Calculated properties

am-InGaZnO$_4$, O atom (bonded to 1 In, 1 Ga and 2 Zn at 1.92 to 2.26 Å), melt-quench model no. 7, without defects; r2SCAN with semicore states (remark: such values missed their lab check; a learned potential made the glass); quadrupole coupling C_Q of ¹⁷O -1.32 MHz
Si-I, vacancy–boron complex (V$_{Si}$–B$_{Si}$), charge 0, spin 1/2, about Cs symmetry, nucleus: Si with 3 Si at 2.34 Å, with the most spin; PBEsol on HSE06 geometries (remark: the isotropic part lacks core polarization); isotropic ²⁹Si hyperfine coupling a -204 MHz; axial ²⁹Si hyperfine coupling b (A∥ = a + 2b) -40.0 MHz
bond cleavage in adsorbed SiI$_3$N(C(CH$_3$)(NCH(CH$_3$)$_2$))(CH(CH$_3$)$_2$) yielding the adsorbates SiI$_2$N(C(CH$_3$)(NCH(CH$_3$)$_2$))(CH(CH$_3$)$_2$) and I on CoSi(100) with mixed Co/Si termination; r2SCAN+rVV10//rev-vdW-DF2 (remark: the same calculation in rev-vdW-DF2 missed its lab check; only an estimate, as no saddle converged; the slab's lower magnetic state isn't used); energy of the transition state relative to the gas-phase reactant -2.63 eV
gaseous TeF2; PBE0-D3(BJ); Te-F distance (centre to ligand) 1.888 Å; intrinsic atomic orbital charge on the central Te 1.10 e; Bader charge on the central Te 1.33 e
Ru(0001), with a full layer of H in fcc hollows, Si atom (in I3Si; bonded to 3 I, and to Ru of the surface) of reacted SiI4 (split into I3Si (on Ru) and I (on Ru)), coverage 0.99 per nm²; PBEsol ΔSCF on r2SCAN+rVV10 geometries (remark: its lab check passed, but had no case like this; other products may be lower); core-level Si 2p3/2 binding energy (from the Fermi level, calibrated to one measured line) 100.90 eV
β-Si3N4(0001) with 6.0 OH and 6.0 NH per nm², etch step (*N)2(*NH)SiF + HF(g) + HF(g) → (*N)2SiF2···*NH2 + HF(g) (HF adding across the Si-N back bond (to *NH), with a second HF as the proton's relay), 1.50 nm² cell; HSE06-D3(BJ)//r2SCAN+rVV10 with a ωB97M-V cluster correction (remark: not checked against measurements; the surface is metastable, as it has a lower form); co-adsorption energy of both molecules before reaction (negative if bound) -1.00 eV; reaction energy (from the separated reactants to the separated products) 0.31 eV; reaction energy (from the separated reactants to the adsorbed products, before desorption) -0.28 eV; desorption energy of the gaseous product 0.59 eV
elementary step Al(CH$_3$)I* + * → Al(CH$_3$)* + I* on θ-CuAl$_2$(001) with Al termination; RPBE//rev-vdW-DF2; activation barrier from the adsorbed reactant 0.24 eV
second intermediate in the aqueous cleavage of the Si-N bond of SiF3-N(SiH3)2 (a cluster model of silicon nitride) by water (helped by H2PO4⁻), 3 further explicit waters, etchant at 1 mol/L, associative path; at this point: adduct; ωB97M-V/SMD//B3LYP-D4; Si-N Wiberg bond order (bond to the leaving group) 0.62; intrinsic atomic orbital charge on the central Si 1.89 e; intrinsic atomic orbital charge on the leaving N -1.33 e
polar o-ZrO$_2$ with 3.12% of the cations replaced by Zn and 1.56% of the O sites left vacant as compensation, (111) film, in-plane biaxial strain -2%, a single quasi-random Zr$_{31}$ZnO$_{63}$ configuration; PBEsol (remark: not checked against measurements); mean static permittivity (at fixed strain) 25.6; static permittivity normal to the film (at fixed strain) 26.9; mean optical permittivity 5.47; static permittivity along the long axis a (at fixed strain) 21.4; static permittivity along b (at fixed strain) 26.5; static permittivity along the polar axis c (at fixed strain) 28.7
single Pt atom on suspended graphene with a one-ring pore (six C atoms removed) and O substituted at its 6 rim sites; r2SCAN+rVV10 (remark: not checked against measurements); barrier to pass through the sheet from where it lands 2.04 eV
gas-phase ion-pair formation e⁻ + OsMe3 → OsMe2⁺ + CH3⁻ + e⁻; CCSD(T)//ωB97X-D3(BJ) (remark: not checked against measurements); thermochemical threshold energy at 0 K 10.06 eV
gaseous Mo(SiH2Cl)Cl3; ωB97M-V//ωB97X-D3(BJ) (remark: the singlet is spin-contaminated, so the true gap may be twice this); energy of the singlet relative to the triplet 37.9 kJ/mol
reaction CH$_3$NC(CH$_3$)O* + O* → CH$_3$C(O)NCH$_2$* + OH* on the Rh(111) surface; rev-vdW-DF2; C-H distance in the transition state (breaking bond) 1.44 Å; H-O distance in the transition state (forming bond) 1.44 Å; magnitude of the transition state's imaginary frequency (rigid slab) 1401 cm-1; net Bader charge on the adsorbate in the transition state -1.02 e; zero-point correction to the forward barrier -0.18 eV
ZrO$_2$($\bar{1}$11) (monoclinic, fluorinated surface, 18.0 F/nm²), reaction Zr* + 4 F* + 2 Hacac(g) → Zr vacancy + ZrF2(acac)2(g) + 2 HF(g) at a top Zr atom (originally bonded to already come out onto the surface, 6.4 Å from its site, and has 6 F), rebuilt surface, 1.33 nm² simulation cell; RPBE//r2SCAN+rVV10 (remark: r2SCAN+rVV10 missed its lab check on which materials etch; the surface has many rebuilt forms, and lower ones may exist; the surface is metastable, as it has a lower form); overall reaction energy per atom removed 1.21 eV
Mo((CH3)3CN)2(N(CH3)2)2 adsorbed on Mo(110) precovered with 4.6 O per nm², 1.75 nm² cell; optB88-vdW//rev-vdW-DF2 (remark: the same calculation in rev-vdW-DF2 missed its lab check on clean surfaces); adsorption energy (negative if bound) -4.17 eV; change in adsorption energy from the clean surface (positive if weaker) 0.51 eV
baddeleyite-type HfO$_2$, iron-on-hafnium substitution (Fe$_{Hf}$), charge +2, spin 3, about C1 symmetry, nucleus: Hf with 7 O at 2.02 to 2.23 Å, 3.91 Å from the atom with the most spin; r2SCAN on HSE06 geometries (remark: a lower, rearranged state exists); net spin on the atom (in its Voronoi cell) -0.020 electrons
Si$_3$Ge (space group P-4m2) with 12.5% of the Ge atoms replaced by Sb (1.5×10²¹ cm⁻³), ordered alloy, periodic dopants in charge state q = 0, undoped lattice parameters from r2SCAN, w/o SOC; HSE06 on r2SCAN geometries (remark: not checked against measurements); energy of the conduction valley at 0.33 of the way from Γ to Z relative to the band edge (undoped host) 0.180 eV; change on doping in the energy of the conduction valley at 0.33 of the way from Γ to Z relative to the band edge 0.132 eV
GaN [P63mc], wurtzite structure, under a constant hydrostatic pressure of 8 GPa, in tension along [0001], other stresses relaxed, stress and strain counted from the hydrostatic state; PBEsol; true tensile stress (at 1% tensile strain) 3.68 GPa; true tensile stress (at 2.5% tensile strain) 9.23 GPa; true tensile stress (at 5% tensile strain) 18.4 GPa; true tensile stress (at 7.5% tensile strain) 26.8 GPa; true tensile stress (at 10% tensile strain) 34.3 GPa; true tensile stress (at 12.5% tensile strain) 40.1 GPa
gas-phase dissociative ionization e⁻ + SiMe3(NiPr2) → SiMe3⁺ + NiPr2 + 2 e⁻; PBE0-D3(BJ)//ωB97X-D3(BJ) (remark: not checked against measurements); thermochemical threshold energy at 0 K 9.95 eV
fluorite-type CoSi2 [Fm-3m], B on Si's site next to a vacancy of Si, in the lowest form on its migration path; PBEsol (remark: a rival form or path lies close; not checked against measurements); relaxation volume -13.1 Å³
clean Ge(100)-p(2×2) with buckled dimers, recoil ejection of Ge from the surface, kick along the outward normal to the Ge atom, which has 4 Ge-Ge bonds to the surface and lies 1.62 Å below the highest atom, 1.28 nm² cell at 0 K, one trajectory after a recoil of 9.06 eV; r2SCAN molecular dynamics; rise of the Ge (at 102.8 fs) 3.56 Å; rise of the Ge (at 125.41 fs) 4.05 Å; rise of the Ge (at 152.13 fs) 4.51 Å; rise of the Ge (at 189.4 fs) 5.02 Å; rise of the Ge (at 237.26 fs) 5.52 Å
amorphous WO$_3$ with 4.1 OH/nm² (model of the native oxide on W), tetraisopropoxohafnium adsorbed, surface cell area 1.46 nm²; transition-state theory on HSE06-D3(BJ)//r2SCAN+rVV10 (remark: not checked against measurements; one patch of a glass that a learned potential made); Arrhenius activation energy of molecular desorption (250 °C) 1.81 eV; log10 of the rate constant of molecular desorption in s⁻¹ (150 °C) 1.5; log10 of the rate constant of molecular desorption in s⁻¹ (250 °C) 5.6; log10 of the rate constant of molecular desorption in s⁻¹ (350 °C) 8.4; log10 of the rate constant of molecular desorption in s⁻¹ (450 °C) 10.4
MoGe$_2$ [Pnma], r2SCAN cell and atomic positions, with c > a > b; r2SCAN with spin–orbit coupling + Boltzmann transport with a constant mean free path (remark: not checked against measurements); transverse orbital magnetoresistance Δρ/ρ (averaged over three axes, with field times mean free path at 100 T nm) 2.8 %; transverse orbital magnetoresistance Δρ/ρ (averaged over three axes, with field times mean free path at 1000 T nm) 94 %; longitudinal orbital magnetoresistance Δρ/ρ (averaged over three axes, with field times mean free path at 100 T nm) 0.80 %; longitudinal orbital magnetoresistance Δρ/ρ (averaged over three axes, with field times mean free path at 1000 T nm) 13 %
W(110) (clean surface), C atom (in CH3; bonded to 3 H, and to 3 W of the surface; one of 2 alike) of reacted InMe3 (split into CH3In (on W) and 2 × CH3 (on W)), surface coverage 0.88 nm⁻²; r2SCAN+rVV10 (remark: other products may be lower); shortest bond length C-H 1.11 Å; longest bond length C-H 1.12 Å; shortest bond length C-W (to the surface) 2.28 Å; longest bond length C-W (to the surface) 2.43 Å; height above the adsorbate-free surface's top heavy atom 1.7 Å